Calculated properties

Calculations on a shorted capacitor of polar (Pca21) Hf0.5Zr0.5O2 (001) between Ti-ended TiN(111) electrodes (8 cation planes thick, ordered alloy, rock-salt TiN strained to fit the film, single domain, polarization counted from cubic fluorite, with Al in place of all the outermost cations and 1/2 O removed for each outermost cation at its top interface, polarized away from the top interface, planes counted from the interface that the polarization points away from) with r2SCAN+rVV10 (remark: not checked against measurements; the film became distorted at an interface) yield a DOS at the Fermi level in cation layer 7 of 0.044 per eV per cation and a DOS at the Fermi level in cation layer 8 of 0.30 per eV per cation.